Simulation summary

[DFT (r2SCAN)] HfTiV3Mo2 (C2/m): average distance from Ti to its 14 nearest neighbors = 2.889 Å, average distance from Hf to its 14 nearest neighbors = 2.923 Å
[DFT (PBEsol)] Ti4V2Co5Ir (Cm): average distance from Ti to its 14 nearest neighbors = 2.722 Å, average distance from V to its 14 nearest neighbors = 2.717 Å
[DFT (r2SCAN)] ordered Hf1.5Ti0.5Pt3 (Amm2): average distance from Ti to its 14 nearest neighbors = 3.008 Å
[DFT (r2SCAN)] Ta11TiSn2Pb2 (C2): average distance from Ti to its 14 nearest neighbors = 3.097 Å, average distance from Ta to its 14 nearest neighbors = 3.090 Å